Simulation summary

Rb₂PaPu₂S₆ (#12) was studied in r²SCAN+rVV10, where its average volume per atom equals 30.7 Å³/atom.